Within binary-encounter-Bethe (BEB) theory on G0W0 levels//ωB97X-D3(BJ), gaseous Zr(CF3)Cl3 (name: trichloro(trifluoromethyl)zirconium) (remark: not checked against measurements) is found to have an ionization rate constant K_iz for Maxwellian electrons at T_e = 2 eV of 1.9e-16 m³/s, an ionization rate constant K_iz for Maxwellian electrons at T_e = 3 eV of 2.2e-15 m³/s, an ionization rate constant K_iz for Maxwellian electrons at T_e = 5 eV of 1.8e-14 m³/s and an ionization rate constant K_iz for Maxwellian electrons at T_e = 10 eV of 1.1e-13 m³/s.
Within r2SCAN, an additional germanium atom in the amorphous MoN matrix (seeded in the largest open-volume sites and relaxed, site-averaged) (remark: this method missed its lab check; a learned potential made the glass; an estimate, as the glass settled further at some sites; single hops understate the barrier to diffusion) is found to have an E_sol(TS) of the lowest-barrier hop, ref. bulk Ge of 2.78 eV.